Formula  Space group  System  Theory  Result
alpha-Y₂Si₂O₇  -  ε_[001] = +0.5%, uniaxial  B3PW91  calculated lowest direct band-gap energy E_dir 6.987 eV
hafnium iron germanide HfFe₆Ge₆  P6/mmm  (101̄0) biaxial strain, ε = -0.8%  AM05  net spin moment 0.6 μ_B/atom